the gas-phase dissociative ionization e⁻ + SeH(SiMe3) → Se(SiMe3) + H⁺ + 2 e⁻ by CCSD(T)//ωB97X-D3(BJ) (remark: not checked against measurements) -> thermochemical threshold at 0 K 16.89 eV
gaseous FeOCl2, name: dichlorooxoiron by ωB97M-V//ωB97X-D3(BJ) -> ground-state multiplicity 5
3C-silicon carbide, hydrogen-on-carbon substitution (H_{C}), +3 charge state, 1 × 10²⁰ defects per cm³, excluding phonon scattering by free carriers by HSE06 (partly with r²SCAN force constants) + T-matrix and Boltzmann transport (remark: the same calculation in r2SCAN missed its lab check on dopants that give free carriers; from a small supercell, whose images affect the defect strongly; rough, as an atom is too loosely held to be harmonic) -> mean phonon-defect scattering rate at 2 THz (mass perturbation only) 0.0096 ns⁻¹, mean phonon-defect scattering rate at 3 THz (mass perturbation only) 0.049 ns⁻¹, mean phonon-defect scattering rate at 4 THz (mass perturbation only) 0.15 ns⁻¹, mean phonon-defect scattering rate at 6 THz (mass perturbation only) 0.78 ns⁻¹, mean phonon-defect scattering rate at 8 THz (mass perturbation only) 2.9 ns⁻¹, mean phonon-defect scattering rate at 12 THz (mass perturbation only) 6.4 ns⁻¹
gas-phase reaction e + CH2FI → CH2F + I⁺ + 2e by B2GP-PLYP-D3(BJ)//ωB97X-D3(BJ) (remark: this method's mean absolute error is over its lab check's limit) -> thermochemical threshold at 0 K 12.44 eV
O vacancy near the amorphous SiO2/amorphous InGaZnO4 interface, layer: amorphous InGaZnO4, distance from interface 1: 5.4 Å, bonded atoms: 2 Ga + 1 In + 1 Zn, Fermi level: VBM of a-InGaZnO4, reference: O2 molecules by HSE06 (remark: one site in one model; not converged with the cell's size; a lower structure may be missing; not checked against measurements) -> E^f (q = +2) -2.22 eV
an adlayer of CHC on Al/Co-terminated CoAl(110), 0.91 nm² cell by rev-vdW-DF2 -> work function for an areal density of 6.6 adsorbates per nm² 3.97 eV, average net Bader charge on each adsorbate at 6.6 nm^-2 -1.26 e, work function for an areal density of 7.7 adsorbates per nm² 3.97 eV, average net Bader charge on each adsorbate at 7.7 nm^-2 -1.18 e, work function for an areal density of 8.8 adsorbates per nm² 3.77 eV, average net Bader charge on each adsorbate at 8.8 nm^-2 -1.12 e
gas-phase dissociation CF3CHFCHF2⁻ (much stretched) → CF3CHF + CHF2⁻, parent molecule: 1,1,1,2,3,3-hexafluoropropane by ωB97M-V//ωB97X-D3(BJ) (remark: not checked against measurements) -> fragmentation energy at 0 K 3.22 eV
two-layer InSe in parallel orientation (lower layer AbbA, upper layer BccB), anions in capital letters, lowest plane first, field D/ε0 applied along the stacking axis, positive bottom to top, atoms not allowed to move, steps give the vacuum over the slab relative to that under it, omitting the drop the field alone would produce by rev-vdW-DF2 (remark: not checked against measurements) -> electrostatic potential step at D/ε_0 = 2 V/nm 2958.8 mV
Mo(110)-(2×1) with 0.5 ML of O in threefold hollow sites, surface Mo atom (bonded to O and 10 Mo, and to 2 O of the adsorbate; 1.1 Å below the adsorbate-free surface's top heavy atom; one of 3 alike) beside intact adsorbed RuO4, areal coverage of 0.89 per square nanometer by PBEsol ΔSCF on r²SCAN+rVV10 geometries (remark: its lab check passed, but had no case like this; partly dissociated, with a bond stretched by over 18%; at best metastable, as a reacted form is lower; a bond of the surface opens) -> BE(Mo 3d5/2) relative to the Fermi edge with single-line experimental calibration 228.39 eV, Mo 3d5/2 relative binding energy (substrate line set to zero) 0.50 eV
5-fold site of α-AlF3(01-12), ligand transfer F* + Si(CH3)4 → CH3* + SiF(CH3)3, which hands CH3 to a top Al atom (originally bonded to 5 F), simulation cell with a 1.92 nm² cross-section parallel to the surface by RPBE//r²SCAN+rVV10 (remark: not checked against measurements) -> pre-reaction adsorption energy, negative for a bound state 0.13 eV, ΔE_r from isolated reactants to desorbed products 1.25 eV, energy change from the separated reactants to the products as adsorbed, desorption not included 0.75 eV, desorption energy of the product molecule 0.50 eV
amorphous In-Ga-Zn oxide (In:Ga:Zn = 1:1:4), Zn atom (bonded to 4 O; 2.69 Å from the defect) at interstitial H (charge +1; as a hydroxyl; nearest metals Zn at 2.4 Å, Zn at 2.4 Å, Zn at 2.5 Å, Zn at 2.7 Å and Zn at 2.8 Å) by r²SCAN (remark: such values missed their lab check; a learned potential made the glass) -> ⁶⁷Zn quadrupole coupling C_Q (eQV_zz/h) 15.1 MHz, asymmetry η_Q of the quadrupole coupling tensor 0.86
interstitial Co in organosilicate glass (SiCOH) with a methyl-to-Si ratio of 1, net charge +1, Fermi energy at midgap, cell average over ground-state sites by PBEsol on r²SCAN geometries (remark: not checked against measurements; the glass is a bond-switching model) -> solution energy relative to bulk Co 3.78 eV, dissolution energy with respect to a free Co atom -2.04 eV
amorphous In-Ga oxide (In:Ga = 3:1), O atom (of a hydroxyl; neighbours In at 2.23 Å (which has 6 O), In at 2.25 Å (6 O), In at 2.36 Å (6 O); H at 0.989 Å; 0.99 Å from the defect) at interstitial H (charge +1; as a hydroxyl; nearest metals In at 2.6 Å, In at 2.7 Å, In at 2.8 Å, In at 2.9 Å and In at 3.0 Å) by r²SCAN (remark: such values missed their lab check; a learned potential made the glass; includes a lasting rearrangement of the glass) -> C_Q(¹⁷O) -5.34 MHz, asymmetry η_Q of the quadrupole coupling tensor 0.23
unmodified tungsten (110), ordered monolayer of the thiol C12H26S (R-SH → RS* + ½ H2, R = dodecyl), coverage 4.72 molecules nm⁻², 1 per surface cell by BEEF-vdW on rev-vdW-DF2 geometries (remark: this kind of calculation missed its lab check; such changes were mostly too negative) -> work function difference (coated minus uncoated) -2.16 eV
amorphous gallium-zinc oxide (1:5 Ga:Zn), H atom (neighbours Zn at 1.62 Å (which has 2 O), Zn at 1.75 Å (3 O); nearest O at 2.81 and 2.97 Å) at an O vacancy holding two H (charge 0; as two H on metals; the missing O was bonded to 4 Zn; nearest metals Zn at 1.7 Å, Zn at 1.8 Å, Zn at 2.8 Å, Zn at 2.9 Å and Zn at 3.7 Å) by LAK on r²SCAN geometries (remark: such values missed their lab check, which had only other elements; a learned potential made the glass) -> quadrupolar coupling C_Q(²H) 0.089 MHz, asymmetry η_Q of the quadrupole coupling tensor 0.04
bare Ir(111), C atom (bonded to H and 2 C; one of 4 alike) of intact adsorbed MgCp2, coverage 0.98 per nm² by r²SCAN on r²SCAN+rVV10 geometries (remark: partly dissociated, with a bond stretched by over 18%) -> net Bader charge of the carbon atom in the ground state -0.12 e, net Bader charge of the core-ionized carbon atom, core-hole charge included -1.26 e, increase in the adsorbate's Bader electron population with the core hole (an overestimate of the charge transfer) 0.71, initial-state C 1s CLS range over like atoms (max − min) 0.07 eV
a 6-atom Pd cluster on bare TiN(111), ending in Ti, unreacted with the surface by RPBE (remark: the same calculation in r2SCAN+rVV10 missed its lab check; a larger cell may hold a lower, longer shape; the slab's magnetism may be an artefact) -> energy of the heaped or upright form less the flat-lying form 2.34 eV
rutile GeO2 (P42/mnm), N on O's site next to a vacancy of O, charge +2, spin 1/2, about C2v symmetry, nucleus: Ge with 5 O at 1.85 to 1.87 Å and 1 N at 2.11 Å, 2.11 Å from the atom with the most spin by HSE06 (remark: the isotropic part lacks core polarization) -> ⁷³Ge Fermi contact hyperfine interaction 6.63 MHz, ⁷³Ge anisotropic hf coupling A_aniso (A∥ = A_iso + 2A_aniso) 0.28 MHz
polar orthorhombic (Pca21) HfO2 with Gd on 6.25% of the cation sites and compensating vacancies on 1.56% of the O sites, (111) film at 0% biaxial strain, one quasi-random Hf30Gd2O63 cell, single domain, axis 1 the long one and 3 along the polarization as counted from fluorite by LDA (remark: not checked against measurements) -> e33 piezoelectric coefficient -1.41 C/m2, e31 piezoelectric coefficient -1.06 C/m2, e32 piezoelectric coefficient -1.33 C/m2, e15 piezoelectric coefficient -0.11 C/m2, e24 piezoelectric coefficient 0.69 C/m2
CH4(ads) → CH3(ads) + H(ads) on NiSi(010) (Ni/Si termination, b < a < c) by RPBE//rev-vdW-DF2 -> activation energy from the adsorbed reactant 1.52 eV, transition-state energy referenced to the vapor-phase reactant 1.59 eV
native oxide of molybdenum, modeled as amorphous MoO3 with 4.1 OH per nm², reaction O-H* + Hf(NMe2)4 → O-Hf(NMe2)3* + HNMe2 (Hf(NMe2)4 = tetrakis(dimethylamido)hafnium) at a full inhibitor layer of acetic acid (bound by AcOH + OH* → C2H3O2* + H2O; 4.1 per nm²), less one molecule per cell,, cell footprint 1.46 nm² by rev-vdW-DF2//r²SCAN+rVV10 (remark: not checked against measurements; a structure isn't fully relaxed; from a constrained structure, not a true saddle; one patch of a glass that a learned potential made; the reference layer relaxed to a lower form; the true top may be higher) -> TS energy relative to separated reactants -1.18 eV
gaseous TaEtCl3⁺, singlet, rearranged, cation of: trichloro(ethyl)tantalum by ωB97X-D3(BJ) -> net Hirshfeld charge on the Ta atom 0.75 e, minimum Hirshfeld charge on a single Cl atom 0.02 e, most positive Cl net atomic charge by Hirshfeld partitioning 0.03 e
tetragonal (P42/nmc) phase of Hf0.5Zr0.5O2 doped with Sc on 6.25% of cation sites, with 1.56% of the O sites vacant for charge compensation, +3% biaxial strain relative to the polar phase's (111) plane, lowest-energy orientation for this phase, one Hf15Zr15Sc2O63 SQS cell by HSE06 on r²SCAN+rVV10 geometries (remark: not checked against measurements; the tetragonal cell is distorted, and is tetragonal only on average) -> theoretical energy band gap (counting any defect levels) 5.52 eV
Cu (copper) (Fm-3m, cubic), cleavage along a (111) plane doped with Y at Cu sites, Y areal density 4.52 nm⁻², i.e. 1 per 4 in-plane primitive cells, uncharged cell, interlayer spacing 2.06 Å at the cut by r²SCAN -> unrelaxed separation energy at an opening displacement of 2.2 Å 1.626 J/m2, decohesion energy for complete rigid separation 2.102 J/m2